We ran DFT-PBEsol on tetragonal AsCaCu (P4/nmm) and found that its N(E) within ~0.2 eV of E_F is 0.115 states/eV per atom and its relative energy vs. the P63/mmc polymorph is 64.67 meV atom⁻¹.

When trigonal In3O2Y9 (P-3m1) (+5.4% shear strain between [11-20] and [1-100]) is calculated with MACE-MPA-0 (machine-learned potential), the E(ε) − E(0) is 8.670 meV atom⁻¹ and the σ_shear is 2.104 GPa.

When monoclinic Hg6PbS8Zn (Pm) is calculated with M05, the theoretical E_gap is 1.88 eV.

When monoclinic C2Si5Sn3 (Cm) is calculated with DFT-r2SCAN, the formation energy is 0.37 eV/atom.

When cubic IrMoScTa (F-43m) is calculated with DFT-PBEsol, the single-crystal elastic constant C44 is 79.35 GPa, the Poisson's ratio (Voigt–Reuss–Hill average) is 0.317, the aggregate compressional wave velocity V_P is 5.025 km/s, the polycrystalline transverse sound velocity is 2.599 km/s and the θ_D from the mean sound velocity is 342.8 K.

When orthorhombic KNaO6Ta2 (Amm2) is calculated with DFT (LDA), the theoretical E_gap is 2.11 eV.

When rhombohedral Hf3Ru4Zn (R-3m) is calculated with DFT (LDA), the N(E) within ~0.2 eV of E_F is 0.486 states/eV per atom.

We ran DFT-r2SCAN on Cr4SbP7 (P1) (at 20 GPa) and found that its a-axis lattice constant is 4.331 Å, its b-axis length is 5.934 Å, its lattice parameter c is 6.295 Å, its mass density is 6.175 g cm⁻³, its avg. NN distance r_NN is 2.266 Å and its minimum first-shell distance around Sb is 2.289 Å.

When hexagonal AsC2GaMn4 (P-6m2) is calculated with SCAN, the formation energy is -0.13 eV/atom.

When cubic BiF6Tl (Fm-3m) (+1.2% uniaxial strain along [001]) is calculated with GLLB-SC (remark: doubtful: the differences between the cells may be largely numerical noise or rounding), the hole conductivity effective mass (directional harmonic mean) is 0.953 m₀.

When cadmium tin phosphide chalcopyrite is calculated with DFT-r2SCAN, the volume per atom is 25.5 A^3/atom.

When tetragonal GeSi (P-4m2) (+1.5% biaxial strain in the (100) plane) is calculated with SCAN, the E_onset (α = 10 μm⁻¹) is 2.088 eV, the reflectance (589 nm) is 43.86 %, the n at 589 nm is 4.867, the extinction coefficient k at 589 nm is 0.505, the n at 193 nm is 0.936 and the extinction coefficient k at 193 nm is 2.735.